First-principles data

HSE06 with spin–orbit coupling gives electrons in zircon thorium orthogermanate a Seebeck coefficient at 600 K (doping 1e+18 per cm³) of -495 μV/K, a Seebeck coefficient at 600 K (doping 1e+19 per cm³) of -299 μV/K and a Seebeck coefficient at 600 K (doping 1e+20 per cm³) of -126 μV/K.